Simulation summary

F-for-O substitution in amorphous In-Zn oxide with 2 In to every 1 Zn, O site, d(In–O) = 2.04, 2.05, 2.11 Å in the defect-free cell, E_F = E_CBM, chemical potentials from ½F2 and ½O2; hybrid DFT (HSE06) (remark: a learned potential made the glass; not checked against measurements; one site in one model); energy of formation for charge state +1 -1.49 eV
the gas-phase dissociative ionization e⁻ + Ge(SiMe3)Cl3 → Ge(SiMe3)Cl2 + Cl⁺ + 2 e⁻; B2GP-PLYP-D3(BJ)//ωB97X-D3(BJ) (remark: not checked against measurements); E_th (thermochemical, 0 K) 16.78 eV
InGaZnO4 in P2/m, interstitial F next to interstitial F, Ga and Zn ordered in rows, charge -1, spin 1/2, about Cs symmetry; PBEsol on HSE06 geometries (remark: this charge is never the stable one); integrated spin density summed over all F sites 0.01 electrons; integrated spin density summed over all Ga sites -0.01 electrons; integrated spin density summed over all In sites 0.00 electrons; integrated spin density summed over all O sites 0.95 electrons; integrated spin density summed over all Zn sites 0.05 electrons
acetylacetone (enol) adsorbed on bare hexagonal La2O3(0001), coverage 0.83 per nm², reacted: split into C5H7O2 (on La) and H (on O), 1 O-H bond opened; RPBE-D3//r²SCAN+rVV10 (remark: other products may be lower); adsorption energy of the reacted state relative to the gas-phase molecule (negative if exothermic) -1.33 eV
amorphous In-Ga-Zn-O (In:Ga:Zn = 5:1:3), O atom (bonded to 2 In and 2 Zn; to 3 In and 2 Zn without the defect; 3.66 Å from the defect) at interstitial H (charge -1; as a hydroxyl; nearest metals Ga at 2.4 Å, Ga at 2.6 Å, Zn at 2.6 Å, In at 2.7 Å and In at 2.8 Å); HSE06 on r²SCAN geometries (remark: such values missed their lab check; a learned potential made the glass; it may ionize in a larger cell; metals trap two of the electrons, and in HSE06 such forms are almost never as stable as charge +1; includes a lasting rearrangement of the glass; the sign means little, as η is near 1); ¹⁷O quadrupolar coupling constant C_Q 1.99 MHz
gaseous AsO(OH), name: hydroxooxoarsenic; binary-encounter-Bethe (BEB) theory on Hartree-Fock orbitals with an ωB97M-V threshold (remark: not checked against measurements); rate coefficient for ionization by electron impact (Maxwell–Boltzmann distribution, k_BT_e = 2 eV) 8.6e-17 m³/s; rate coefficient for ionization by electron impact (Maxwell–Boltzmann distribution, k_BT_e = 3 eV) 8.4e-16 m³/s; rate coefficient for ionization by electron impact (Maxwell–Boltzmann distribution, k_BT_e = 5 eV) 6.3e-15 m³/s; rate coefficient for ionization by electron impact (Maxwell–Boltzmann distribution, k_BT_e = 10 eV) 3.7e-14 m³/s
P42/nmc tetragonal ZrO2 containing 6.25% germanium on the metal sites, epitaxially strained to the (111) plane of the polar phase at 0% biaxial strain, in its own lowest-energy orientation, single Zr30Ge2O64 SQS; DFT-PBEsol (remark: not checked against measurements); shortest edge length of the pseudo-cubic unit cell 5.053 Å; length of the middle pseudocubic axis 5.067 Å; largest pseudocubic lattice parameter 5.197 Å
cubic BAs, Zr_B, off-centre Zr configuration with q = +1, phonon–electron scattering omitted; PBEsol (partly with r²SCAN force constants) + T-matrix and Boltzmann transport (remark: the same calculation in r2SCAN missed its lab check on dopants that give free carriers; from a small supercell, whose images affect the defect strongly); lattice thermal conductivity at room temperature for a defect concentration of 1 × 10¹⁷ cm⁻³ 1220 W/mK; phonon thermal conductivity at room temperature and a defect density of 1 × 10¹⁸ cm⁻³ 953 W/mK; κ_lat(300 K) at a defect concentration of 1×10¹⁹ cm⁻³ 361 W/mK; lattice heat conductivity for 1 × 10²⁰ defects per cubic centimetre at room temperature 98.0 W/mK
In-Ga-O in the amorphous phase (In:Ga at. ratio 1:2), hydroxyl's H at interstitial H (charge +1); HSE06 on r²SCAN geometries (remark: such values missed their lab check, which had only other elements; a learned potential made the glass; some sites include a lasting rearrangement of the glass); absolute ²H quadrupole coupling constant C_Q, averaged over 8 sites 0.225 MHz; ²H quadrupole coupling e²qQ/h (C_Q), smallest magnitude among 8 sites 0.161 MHz; largest absolute ²H quadrupole coupling constant C_Q among 8 sites 0.289 MHz; 1σ width of the distribution of ²H quadrupolar coupling (C_Q) magnitudes over 8 sites 0.042 MHz
vacuum-separated Hf0.5Zr0.5O2 (010) slab containing 6 cation planes and constructed from the non-centrosymmetric orthorhombic structure (space group Pca2_1), 2 NH3 adsorbed for every 27 Å² of each face, alternately stacked Hf and Zr planes, polar direction parallel to c; r²SCAN+rVV10 (remark: not checked against measurements); mean cation q_Bader (cation layer 1 from the surface, two-face average) 2.61 e; mean cation q_Bader (cation layer 2 from the surface, two-face average) 2.66 e; mean cation q_Bader (cation layer 3 from the surface, two-face average) 2.67 e
the reaction CF* → C* + F* on Rh(111); r²SCAN+rVV10//rev-vdW-DF2 (remark: the same calculation in rev-vdW-DF2 missed its lab check; the slab's lower magnetic state isn't used); energy barrier for the surface reaction from the adsorbed initial state 1.49 eV
the gas-phase ion-pair formation e⁻ + Co(PF3)3 → Co(PF3)2⁺ + PF3⁻ + e⁻; PBE0-D3(BJ)//ωB97X-D3(BJ) (remark: not checked against measurements); E_th (thermochemical, 0 K) 8.31 eV
oxygen vacancy in 1:4:1 amorphous In-Ga-Zn oxide (In:Ga:Zn cation ratio), mean over samples; DD-PBE0 (remark: a learned potential made the glass; not checked against measurements); (+2/0) charge transition level below the conduction band minimum, between the most stable site of each charge state 0.57 eV
bare Cu(111), Cl atom (in ClSn; bonded to Sn, and to 2 Cu of the surface) of reacted SnCl4 (split into Cl2Sn (on Cu) and 2 × Cl (on Cu)), coverage 1.14 per nm²; r²SCAN ΔSCF on r²SCAN+rVV10 geometries (remark: its lab check passed, but had no case like this; other products may be lower); Cl 2p3/2 XPS peak position on a Fermi-referenced binding-energy scale calibrated with one measured line 198.28 eV
gas-phase ion-pair formation e⁻ + Si(NSi2H6) → Si⁻ + NSi2H6⁺ (rearranged) + e⁻; ωB97M-V//ωB97X-D3(BJ) (remark: not checked against measurements); E_th (thermochemical, 0 K) 8.99 eV
the aqueous cleavage of the Ge-F bond of [GeF5-F]²⁻ by water, 3 further explicit waters, in pure water, dissociative path; r²SCAN-D4/SMD//B3LYP-D4 (remark: this method missed its lab check; in ωB97M-V/SMD it lies below a neighboring minimum, so is no barrier from that side; continuum solvation is poor at so high a charge); Gibbs free energy of TS2 (Ge–O bond formation) relative to the separated reactants at 25 °C 77.2 kJ/mol